First-principles data

Calculations on PbCd5Te2S4 (P1) with DFT-LDA (remark: doubtful: it includes the strain energy of another functional's geometry) yield an energy of mixing ΔE$_{mix}$ (reference states: PbCd$_5$S$_6$ and PbCd$_5$Te$_6$, both in space group R3) of 0.707 meV per atom.